Simulation summary

## tetragonal TiNbSb (space group No. 139)
vdW-DF3-opt2 results
ΔE$_{f}$: -0.39 eV per atom

## orthorhombic Ba$_{2}$NiN$_{2}$ (space group No. 69)
PBE0 results
maximum local spin moment: 1.276 μB

## Tl2ZnF4 (space group I4/mmm)
DFT-r2SCAN results
crystallographic density D$_{x}$: 7.807 g/cm3
mean nearest-neighbor separation: 2.268 Å
a-axis length: 4.101 Å
lattice parameter c: 13.91 Å
average distance from the Tl site to its 9 nearest neighbors: 2.905 Å
experiment: a = 4.105, c = 14.1 Å (K2NiF4 type)

## tetragonal Zr$_{2}$HfGa$_{5}$ (space group No. 107)
DFT-PBEsol results
ΔE$_{f}$: -0.53 eV per atom